Simulation summary

Within r²SCAN, Fe9Cr3Y [Imm2, orthorhombic] is found to have an E_f of 0.09 eV/atom.